Calculated properties

USc2K2Se6 [No. 12]; r2SCAN+rVV10; principal EFG component Vzz at the K site -1.63 ×10²¹ V/m²; EFG asymmetry (K) 0.06; K quadrupolar coupling magnitude 2.38 MHz; highest pure quadrupole resonance frequency of potassium 1.19 MHz; principal EFG component Vzz at the Sc site 0.124 ×10²¹ V/m²; EFG asymmetry (Sc) 0.72
zincblende MgS; r2SCAN shifted to the HSE06 gap; refractive index in the long-wavelength limit 1.97; optical permittivity ε_opt 3.87; n(589 nm) 2.02; Abbe value 25; direct optical absorption onset E_onset at 1 μm⁻¹ 4.54 eV; calculated absorption onset relative to the band gap 0.01 eV [expt.: MgS (B1, Fm-3m): refractive index 2.271 (at 589 nm); MgS (rock salt, Fm-3m): electronic permittivity 5.1]